DFT results

RPBE//r²SCAN+rVV10 predicts that the reaction H(g) → H(surface) on bare buckled-dimer Si(100), p(2×2) cell, following hydrogen adsorption to 6.8 × 10¹⁴ cm⁻² (1.18 nm² cell) (remark: r2SCAN+rVV10 missed its lab check on metals) has a ΔE_r averaged over coverage from 0 to this value of -3.17 eV.
rev-vdW-DF2//r²SCAN+rVV10 gives the reaction 1/2 H2(g) → H(surface) on Al(100) + 25.1 H/nm² (adsorbed on the bare surface) (1.27 nm² cell) (remark: r2SCAN+rVV10 missed its lab check; a rebuilt layer, which a real surface needn't reach) a ΔE_r averaged over coverage from 0 to this value of 0.02 eV and an average reaction energy from 18.9 per nm² to this coverage of -0.02 eV.